Calculations on (dimethylamino)trimethylsilane adsorbed on SiO2 (amorphous, 4.1 surface F per nm²) (simulation cell cross-section 1.45 nm²) with transition-state theory on r2SCAN+rVV10 (remark: not checked against measurements; one patch of a glass that a learned potential made; the slab has a lower form) yield an Arrhenius desorption activation energy of the intact molecule at 250 °C of 0.54 eV, a lg(A/s⁻¹) for desorption of the undissociated molecule, T = 250 °C of 17.9, a decadic logarithm of the molecular desorption rate constant in s⁻¹ at 150 °C of 11.5 and a decadic logarithm of the molecular desorption rate constant in s⁻¹ at 250 °C of 12.7.